r2SCAN+rVV10 with independent particles and G0W0's gap, at long wavelengths run on tetragonal HgGaBSe4 (#82), gap: G0W0, wavelength: 589, thickness: 500 finished: independent-particle refractive index in the long-wavelength limit = 2.69, static birefringence Δn (IPA) = 0.029
r2SCAN+rVV10 with independent particles and G0W0's gap, at long wavelengths run on monoclinic BaThTe4 (#4), gap: G0W0, wavelength: 1064, thickness: 500 finished: independent-particle refractive index in the long-wavelength limit = 4.50, static birefringence Δn (IPA) = 2.271
r2SCAN+rVV10 with independent particles and HSE06's gap, at long wavelengths run on tetragonal lithium tetrachlorogallate (#82), gap: HSE06, wavelength: 589, thickness: 500 finished: independent-particle refractive index in the long-wavelength limit = 1.67, static birefringence Δn (IPA) = 0.001
r2SCAN+rVV10 with independent particles and HSE06's gap, at long wavelengths run on Ge2P2Se6 (Pc), gap: HSE06, wavelength: 589, thickness: 500 finished: independent-particle refractive index in the long-wavelength limit = 2.93, static birefringence Δn (IPA) = 0.145
r2SCAN+rVV10 with independent particles and HSE06's gap, at long wavelengths run on hexagonal RbKSe2 (#189), gap: HSE06, wavelength: 480, thickness: 500 finished: independent-particle refractive index in the long-wavelength limit = 1.89, static birefringence Δn (IPA) = 0.344
r2SCAN+rVV10 with independent particles and HSE06's gap, at long wavelengths run on rhombohedral RbNbS2 (#160), gap: HSE06, wavelength: 589, thickness: 500 finished: independent-particle refractive index in the long-wavelength limit = 3.24, static birefringence Δn (IPA) = 0.796
r2SCAN with independent particles and HSE06's gap, at long wavelengths run on In3AsSe3 (Amm2), gap: HSE06, wavelength: 589, thickness: 500 finished: independent-particle refractive index in the long-wavelength limit = 2.72, static birefringence Δn (IPA) = 0.037
r2SCAN+rVV10 with independent particles and HSE06's gap, at long wavelengths run on trigonal Tl2ZrF6 (#164), gap: HSE06, wavelength: 180, thickness: 500 finished: independent-particle refractive index in the long-wavelength limit = 1.77, static birefringence Δn (IPA) = 0.031
r2SCAN with independent particles and HSE06's gap, at long wavelengths run on B3AsSe3S3 (Pa-3), gap: HSE06, wavelength: 589, thickness: 500 finished: independent-particle refractive index in the long-wavelength limit = 2.14, static birefringence Δn (IPA) = 0.000
r2SCAN with independent particles and HSE06's gap, at long wavelengths run on trigonal titanium(IV) sulfide (#164), gap: HSE06, wavelength: 589, thickness: 500 finished: independent-particle refractive index in the long-wavelength limit = 2.60, static birefringence Δn (IPA) = 0.893
r2SCAN with independent particles and HSE06's gap, at long wavelengths run on orthorhombic Sr4SnTe5 (#44), gap: HSE06, wavelength: 589, thickness: 500 finished: independent-particle refractive index in the long-wavelength limit = 2.78, static birefringence Δn (IPA) = 0.283
r2SCAN+rVV10 with independent particles and G0W0's gap, at long wavelengths run on orthorhombic Ba5H2O2I4 (#63), gap: G0W0, wavelength: 355, thickness: 500 finished: independent-particle refractive index in the long-wavelength limit = 1.91, static birefringence Δn (IPA) = 0.016
r2SCAN+rVV10 with independent particles and r2SCAN+rVV10's gap, at long wavelengths run on CsK2Cu3As2 (R-3m), gap: own, wavelength: 589, thickness: 500 finished: independent-particle refractive index in the long-wavelength limit = 2.85, static birefringence Δn (IPA) = 0.181
r2SCAN with independent particles and r2SCAN+rVV10's gap, at long wavelengths run on tetragonal NaLaSn2S4 (#119), gap: own, wavelength: 589, thickness: 500 finished: independent-particle refractive index in the long-wavelength limit = 3.79, static birefringence Δn (IPA) = 1.011
r2SCAN with independent particles and HSE06's gap, at long wavelengths run on tetragonal Ca4SnTe5 (#87), gap: HSE06, wavelength: 589, thickness: 500 finished: independent-particle refractive index in the long-wavelength limit = 2.92, static birefringence Δn (IPA) = 0.473
r2SCAN+rVV10 with independent particles and HSE06's gap, at long wavelengths run on orthorhombic Li2GeTe2 (#31), gap: HSE06, wavelength: 1550, thickness: 500 finished: independent-particle refractive index in the long-wavelength limit = 3.89, static birefringence Δn (IPA) = 0.979